We ran LAK on r²SCAN geometries on an O atom (bonded to 2 In and 2 Zn at 2.01 to 2.57 Å) in low-density a-InGaZnO$_4$ (ρ = 4.75 g/cm³) (pristine, quenched model 7) (remark: such values missed their lab check; a learned potential made the glass) and found that its ¹⁷O NMR quadrupolar coupling parameter C_Q is -2.89 MHz.